{"compound": "trigonal Zr2Se3Te", "space_group": "P-3m1", "method": "r²SCAN+D3(BJ)", "V/N [A^3/atom]": 26.7}
{"compound": "Al4PAs2Sb", "space_group": "Pmm2", "system": "+3% biaxial strain in the (001) plane", "method": "r²SCAN", "E_strained − E_unstrained [meV per atom]": 14.29, "avg. in-plane stress (+ = tension) [GPa]": 3.131}